At the r²SCAN level, the (010) orthorhombic Rh$_{2}$NiY$_{3}$ surface (Cmcm) (spin-unpolarized) shows a surface formation energy of 1.00 J/m².
At the r2SCAN+rVV10 level, the (11-2) surface of Fe2Se3S (P21) (no spin) (remark: may be polar) shows a surface formation energy of 1.38 J/m².
At the r²SCAN level, the (010) monoclinic Sc$_{3}$LaTe$_{6}$ surface (C2/m) shows a surface formation energy of 0.35 J/m².
According to PBEsol, the (010) monoclinic Al$_{6}$Ba$_{3}$Si$_{2}$O$_{16}$ surface (C2) (remark: may be polar) has a surface formation energy of 1.27 J/m².
According to r2SCAN+rVV10, a (21$\bar{3}$0)-oriented surface of hexagonal MgPo (magnesium polonide) (P6$_{3}$mc) has a surface formation energy of 0.36 J/m².
At the r2SCAN+U level, the (10$\bar{1}$4) rhombohedral FeMgLuO$_{4}$ surface (R3m) shows a surface formation energy of 1.47 J/m².
At the r²SCAN level, the (101) orthorhombic CoReTh surface (Imma) shows a surface formation energy of 1.72 J/m².
According to r²SCAN, the (112) CuAl2-type NiTa$_{2}$ surface (I4/mcm) (spin-unpolarized) has a surface formation energy of 2.91 J/m².